When YAu3 (Fm-3m) is calculated with DFT (r2SCAN), the electrons per atom (filled shells, Y 4d) is 2.2, the band centre from the Fermi level (filled shells, Y 4d) is -3.28 eV, the electrons per atom (filled shells, Au 5d) is 9.7 and the band centre from the Fermi level (filled shells, Au 5d) is -4.59 eV.

We ran DFT (r2SCAN) on Pd3AuSb (C2/c) and found that its electrons per atom (filled shells, Pd 4d) is 9.4, its band centre from the Fermi level (filled shells, Pd 4d) is -2.79 eV, its electrons per atom (filled shells, Au 5d) is 9.7, its band centre from the Fermi level (filled shells, Au 5d) is -4.35 eV, its electrons per atom (filled shells, Sb 5s) is 1.6 and its band centre from the Fermi level (filled shells, Sb 5s) is -10.02 eV.

When CsK2MoS4 (Fmm2) is calculated with r2SCAN+rVV10, the electrons per atom (filled shells, Cs 5p) is 6.0, the band centre from the valence band top (filled shells, Cs 5p) is -9.22 eV, the electrons per atom (filled shells, K 3p) is 6.0, the band centre from the valence band top (filled shells, K 3p) is -14.72 eV, the electrons per atom (filled shells, Mo 4d) is 4.9 and the electrons per atom (filled shells, S 3p) is 4.8.

When YAsO3 (P21/m) is calculated with DFT (r2SCAN), the electrons per atom (filled shells, Y 4d) is 1.1, the band centre from the valence band top (filled shells, Y 4d) is -3.63 eV, the electrons per atom (filled shells, As 4s) is 1.1, the band centre from the valence band top (filled shells, As 4s) is -7.45 eV, the electrons per atom (filled shells, As 4p) is 1.7 and the band centre from the valence band top (filled shells, As 4p) is -4.45 eV.

We ran r2SCAN+rVV10 on Au3SnSb (P21/m) and found that its electrons per atom (filled shells, Au 5d) is 9.7, its band centre from the Fermi level (filled shells, Au 5d) is -4.65 eV, its electrons per atom (filled shells, Sn 5s) is 1.6, its band centre from the Fermi level (filled shells, Sn 5s) is -7.43 eV, its electrons per atom (filled shells, Sn 5p) is 2.7 and its band centre from the Fermi level (filled shells, Sn 5p) is -3.81 eV.

When Ba6Sr3Ir (Cmcm) is calculated with DFT (r2SCAN), the electrons per atom (filled shells, Ba 5p) is 6.0, the band centre from the Fermi level (filled shells, Ba 5p) is -14.44 eV, the electrons per atom (filled shells, Ir 5d) is 8.9 and the band centre from the Fermi level (filled shells, Ir 5d) is -1.92 eV.

When AgSnTe2 (R-3m) is calculated with r2SCAN+rVV10, the electrons per atom (filled shells, Ag 4d) is 9.9, the band centre from the Fermi level (filled shells, Ag 4d) is -4.32 eV, the electrons per atom (filled shells, Sn 5s) is 1.7, the band centre from the Fermi level (filled shells, Sn 5s) is -6.65 eV, the electrons per atom (filled shells, Sn 5p) is 2.1 and the electrons per atom (filled shells, Te 5s) is 1.8.

We ran DFT (r2SCAN) on Mn3Pd4Ge (I4/mmm) and found that its electrons per atom (filled shells, Ge 4p) is 3.1 and its band centre from the Fermi level (filled shells, Ge 4p) is -4.18 eV.

We ran r2SCAN+U on Li2NpCl6 (P42/mnm) and found that its electrons per atom (filled shells, Np 6d) is 2.1, its electrons per atom (filled shells, Np 5f) is 3.8, its band centre from the valence band top (filled shells, Np 5f) is -0.85 eV, its electrons per atom (filled shells, Cl 3p) is 5.4 and its band centre from the valence band top (filled shells, Cl 3p) is -1.65 eV.

We ran DFT (r2SCAN) on BaIn2As2O7 (R32) and found that its electrons per atom (filled shells, Ba 5p) is 5.9, its band centre from the valence band top (filled shells, Ba 5p) is -11.06 eV, its electrons per atom (filled shells, In 5s) is 0.6, its band centre from the valence band top (filled shells, In 5s) is -5.15 eV, its electrons per atom (filled shells, In 5p) is 0.8 and its band centre from the valence band top (filled shells, In 5p) is -3.06 eV.

When BaCoTaO5 (C2/c) is calculated with r2SCAN+U, the electrons per atom (filled shells, O 2p) is 5.1 and the band centre from the valence band top (filled shells, O 2p) is -2.45 eV.

We ran DFT (r2SCAN) on Hf2Pt9Sb (P4/mmm) and found that its electrons per atom (filled shells, Sb 5p) is 3.2 and its band centre from the Fermi level (filled shells, Sb 5p) is -5.77 eV.

When Cu2MnSnSeS3 (Cm) is calculated with DFT (r2SCAN), the electrons per atom (filled shells, Cu 3d) is 9.7, the band centre from the valence band top (filled shells, Cu 3d) is -1.84 eV, the electrons per atom (filled shells, Mn 3d) is 5.3, the band centre from the valence band top (filled shells, Mn 3d) is -3.24 eV, the electrons per atom (filled shells, Sn 5s) is 1.3 and the band centre from the valence band top (filled shells, Sn 5s) is -8.95 eV.

We ran r2SCAN+U on CoAlOsO6 (P-31c) and found that its electrons per atom (filled shells, Co 3d) is 7.1, its band centre from the Fermi level (filled shells, Co 3d) is -3.27 eV, its electrons per atom (filled shells, Al 3p) is 0.6, its band centre from the Fermi level (filled shells, Al 3p) is -5.62 eV, its electrons per atom (filled shells, Os 5d) is 4.9 and its band centre from the Fermi level (filled shells, Os 5d) is -5.97 eV.

When C12H16Br2O2 (P-1) is calculated with r2SCAN+rVV10, the electrons per atom (filled shells, Br 4p) is 5.0 and the band centre from the valence band top (filled shells, Br 4p) is -2.81 eV.

We ran DFT (r2SCAN) on Ca2Pt3AgGe4 (P-4m2) and found that its electrons per atom (filled shells, Pt 5d) is 9.0, its band centre from the Fermi level (filled shells, Pt 5d) is -3.93 eV, its electrons per atom (filled shells, Ag 4d) is 9.7, its band centre from the Fermi level (filled shells, Ag 4d) is -5.55 eV, its electrons per atom (filled shells, Ge 4s) is 1.5 and its band centre from the Fermi level (filled shells, Ge 4s) is -9.09 eV.

When K2BaCdBiSb (Pmc21) is calculated with r2SCAN+rVV10, the electrons per atom (filled shells, Sb 5p) is 4.8 and the band centre from the valence band top (filled shells, Sb 5p) is -1.24 eV.

We ran DFT (r2SCAN) on Ba2ErCu3O7 (Pmmm) and found that its electrons per atom (filled shells, O 2p) is 5.1 and its band centre from the Fermi level (filled shells, O 2p) is -2.76 eV.

We ran DFT (r2SCAN) on PbPt2O4 (P-1) and found that its electrons per atom (filled shells, Pb 6s) is 1.8, its band centre from the Fermi level (filled shells, Pb 6s) is -6.50 eV, its electrons per atom (filled shells, Pb 6p) is 1.0, its band centre from the Fermi level (filled shells, Pb 6p) is -3.99 eV, its electrons per atom (filled shells, Pt 5d) is 8.0 and its band centre from the Fermi level (filled shells, Pt 5d) is -3.47 eV.

When Sr3AuIn (C2/m) is calculated with DFT (r2SCAN), the electrons per atom (filled shells, Au 5d) is 9.9, the band centre from the Fermi level (filled shells, Au 5d) is -4.67 eV, the electrons per atom (filled shells, In 5s) is 1.6, the band centre from the Fermi level (filled shells, In 5s) is -5.15 eV, the electrons per atom (filled shells, In 5p) is 3.1 and the band centre from the Fermi level (filled shells, In 5p) is -1.10 eV.

When antiperovskite Lu3AlC is calculated with DFT (r2SCAN), the electrons per atom (filled shells, C 2p) is 3.4 and the band centre from the Fermi level (filled shells, C 2p) is -2.25 eV.

We ran DFT (r2SCAN) on Sc3Ru2Ge3 (Cmcm) and found that its electrons per atom (filled shells, Ge 4p) is 3.1 and its band centre from the Fermi level (filled shells, Ge 4p) is -3.20 eV.

We ran DFT (r2SCAN) on Y2PtAg (Pmc21) and found that its electrons per atom (filled shells, Y 4d) is 2.0, its band centre from the Fermi level (filled shells, Y 4d) is -2.26 eV, its electrons per atom (filled shells, Pt 5d) is 9.0, its band centre from the Fermi level (filled shells, Pt 5d) is -3.39 eV, its electrons per atom (filled shells, Ag 4d) is 9.7 and its band centre from the Fermi level (filled shells, Ag 4d) is -5.65 eV.

When PrTiGe (P4/nmm) is calculated with DFT (r2SCAN), the electrons per atom (filled shells, Pr 5d) is 2.2, the band centre from the Fermi level (filled shells, Pr 5d) is -1.56 eV, the electrons per atom (filled shells, Ti 3d) is 2.8, the band centre from the Fermi level (filled shells, Ti 3d) is -1.20 eV, the electrons per atom (filled shells, Ge 4s) is 1.4 and the band centre from the Fermi level (filled shells, Ge 4s) is -8.32 eV.

When Ca7Ag3N2 (Cmmm) is calculated with DFT (r2SCAN), the electrons per atom (filled shells, Ag 4d) is 9.9, the band centre from the Fermi level (filled shells, Ag 4d) is -4.78 eV, the electrons per atom (filled shells, N 2p) is 4.9 and the band centre from the Fermi level (filled shells, N 2p) is -2.32 eV.

When RbAg4Cl7 (Immm) is calculated with r2SCAN+rVV10, the electrons per atom (filled shells, Rb 4p) is 6.0, the band centre from the Fermi level (filled shells, Rb 4p) is -9.50 eV, the electrons per atom (filled shells, Ag 4d) is 9.7, the band centre from the Fermi level (filled shells, Ag 4d) is -2.88 eV, the electrons per atom (filled shells, Cl 3p) is 5.5 and the band centre from the Fermi level (filled shells, Cl 3p) is -2.77 eV.

We ran r2SCAN+U on SnMoF6 (P-1) and found that its electrons per atom (filled shells, F 2p) is 5.6 and its band centre from the valence band top (filled shells, F 2p) is -4.48 eV.

We ran DFT (r2SCAN) on Ba3MgPa2O9 (P-3m1) and found that its electrons per atom (filled shells, Ba 5p) is 5.9, its band centre from the valence band top (filled shells, Ba 5p) is -11.43 eV, its electrons per atom (filled shells, Pa 6d) is 1.8, its band centre from the valence band top (filled shells, Pa 6d) is -3.04 eV, its electrons per atom (filled shells, Pa 5f) is 1.6 and its band centre from the valence band top (filled shells, Pa 5f) is -1.78 eV.

When Y2Pt3ZnGa4 (P-4m2) is calculated with DFT (r2SCAN), the electrons per atom (filled shells, Y 4d) is 2.0, the band centre from the Fermi level (filled shells, Y 4d) is -2.59 eV, the electrons per atom (filled shells, Pt 5d) is 9.0, the band centre from the Fermi level (filled shells, Pt 5d) is -3.73 eV, the electrons per atom (filled shells, Zn 3d) is 9.9 and the band centre from the Fermi level (filled shells, Zn 3d) is -7.56 eV.

We ran r2SCAN+rVV10 on C10H18N2O7Zn (P-1) and found that its electrons per atom (filled shells, N 2p) is 4.1, its band centre from the valence band top (filled shells, N 2p) is -4.76 eV, its electrons per atom (filled shells, H 1s) is 0.5, its band centre from the valence band top (filled shells, H 1s) is -5.54 eV, its electrons per atom (filled shells, Zn 3d) is 9.9 and its band centre from the valence band top (filled shells, Zn 3d) is -4.03 eV.

When TiRhPtZn (F-43m) is calculated with DFT (r2SCAN), the electrons per atom (filled shells, Zn 3d) is 10 and the band centre from the Fermi level (filled shells, Zn 3d) is -7.66 eV.

We ran DFT (r2SCAN) on Y8GeAs3Se4 (R-3m) and found that its electrons per atom (filled shells, Y 4d) is 2.0, its electrons per atom (filled shells, Ge 4s) is 1.3, its band centre from the Fermi level (filled shells, Ge 4s) is -8.61 eV, its electrons per atom (filled shells, Ge 4p) is 3.3, its band centre from the Fermi level (filled shells, Ge 4p) is -2.07 eV and its electrons per atom (filled shells, As 4s) is 1.5.